r²SCAN+rVV10 run on GaBa2Se4 (P21/c) finished: Se 4p-band center vs. VBM (occupied states) = -1.84 eV
r²SCAN+rVV10 run on NpKRbBr6 (P-31c) finished: local magnetic moment on Np = 2.97 μB
r²SCAN run on ZnIrRh2 (Cm) finished: DOS at the Fermi level (SOC included) = 0.94 per eV per atom, cohesive energy including spin-orbit coupling = 4.76 eV per atom
r²SCAN run on FePd4Cu3 (P4/mmm) finished: plasma frequency ωp = 5.02 eV, r.m.s. Fermi speed = 6.91 ×10⁵ m/s, product of resistivity and mean free path = 16.1 ×10⁻¹⁶ Ω m², minimum plasma frequency = 4.69 eV, maximum plasma frequency = 5.18 eV, ρλ product along the best axis = 14.5 ×10⁻¹⁶ Ω m²
r²SCAN run on Mo3V8Ti (P3m1) finished: average atomic basin volume of titanium from Bader analysis = 10.7 Å³, average atomic basin volume of vanadium from Bader analysis = 12.8 Å³, average atomic basin volume of molybdenum from Bader analysis = 19.2 Å³
r²SCAN+rVV10 run on SnK3Te3 (P21/c) finished: calculated electronic band gap = 1.6 eV
r²SCAN+U run on CoCa5O6 (C2/m) finished: V/N = 13 Å^3/atom
r²SCAN run on Ga2In4Sr3 (C2/m) finished: unscreened Drude plasma energy = 2.64 eV, lowest unscreened intraband plasma energy over electric-field directions = 2.05 eV, ħω of the lowest plasmon = 11.02 eV, solar-weighted absorptance of an optically thick sample = 43 %, daylight transmission at 10 nm thickness = 18 %, hyperbolic bandwidth = 0.00 eV
r²SCAN+rVV10 run on Tl2LiSbSe4 (I-4) finished: conduction-band density-of-states effective mass = 1.1 m₀, effective density of states for electrons at T = 300 K = 2.9e+19 cm⁻³, energy offset of the second conduction band from the first = 1.31 eV, hole mass = 0.79 m₀, hole density-of-states effective mass = 1.2 m₀, VB effective density of states at 300 K = 3.5e+19 cm⁻³
r²SCAN run on double half-Heusler Ti2FeNiSb2 (I-42d) finished: antimony 5s occupation number per atom = 1.5, Sb 5s-band center vs. VBM (occupied states) = -10.09 eV, antimony 5p occupation number per atom = 3.8, Sb 5p-band center vs. VBM (occupied states) = -3.58 eV
r²SCAN run on BiMg14Sb (P-6m2) finished: perceptual lightness L* = 93, redness (a*) = -2, CIELAB yellow-blue coordinate b* = 0.00, chroma C* = 2
HSE06 run on LaRhPdSn (P-3m1) finished: calculated electronic band gap = 0.0 eV